First-principles data

Within r²SCAN ΔSCF, the vacancy–H complex (v_O–H_i) in ordered Hf0.5Zr0.5O2 (Pc) (polar orthorhombic phase, Hf and Zr in alternate (001) planes, charge -3, on the O site with 2 Zr at 2.04 to 2.16 Å and 1 Hf at 2.13 Å, atom: Zr with 1 H at 2.13 Å and 6 O at 2.14 to 2.85 Å, 2.0 Å from the defect) (remark: such values missed their lab check, which had only other elements; less sure, as charge may have moved towards the hole) is found to have a core-level Zr 3d binding-energy shift (relative to the perfect crystal) of -3.08 eV and a final-state (screening) part of the Zr 3d shift (relative to the perfect crystal) of -1.19 eV.

The Si–O complex (Si_Zr–O_i) in baddeleyite (ZrO2) (charge 0, atom: Zr with 8 O at 2.07 to 2.44 Å, 2.4 Å from the defect) was studied in r²SCAN ΔSCF (remark: such values missed their lab check, which had only other elements), where its core-level Zr 3d binding-energy shift (relative to the perfect crystal) equals -0.02 eV, its initial-state part of the Zr 3d shift (relative to the perfect crystal) equals 0.04 eV and its final-state (screening) part of the Zr 3d shift (relative to the perfect crystal) equals -0.06 eV.

A Zr atom (bonded to 7 O at 2.03 to 2.26 Å; 5.4 Å from the defect's centre; 6.3 Å into the orthorhombic Hf0.5Zr0.5O2 from the interface) at interstitial H (charge +1; 2.2 Å into the orthorhombic Hf0.5Zr0.5O2 from the interface) in a stack of orthorhombic-phase (100) Hf0.5Zr0.5O2 on top of a-SiO2 was studied in HSE06 ΔSCF (remark: atoms' shifts narrowly missed their lab check; one small model of the interface; the alloy is an ordered stand-in), where its core-level Zr 3d binding-energy shift (relative to the same atom without the defect) equals 0.16 eV.